First-principles data

Ge at the Σ7 (0001) twist grain boundary in hcp Ru (one solute atom per 1.33 nm²) was studied in DFT-r2SCAN (remark: not checked against measurements), where its solute segregation energy at the fracture surface, lowest-energy site of both surfaces, relative to a substitutional site in bulk Ru (negative means attraction to the surface) equals -1.71 eV.
interfacial S at coincident Ru(0001)/TaN(0001) (WC type, Ta-terminated) (one solute atom per 1.01 nm², matched at 16:13 surface cells, rotated by 13.9°, TaN strained by 2.2% and 2.2%) was studied in DFT-r2SCAN (remark: not checked against measurements; an idealized interface, with no sites tried inside the TaN; the host has moments that may be an artifact; the conductor would break within itself first), where its surface segregation energy, substitutional solute in bulk Ru to the Ru fracture surface, negative if bound equals -4.81 eV.